Ti2NbMoS8 in C2/m, +1% biaxial strain in the (100) plane, other dimensions held | GGA-PBE | calculated band gap E_g 0.00 eV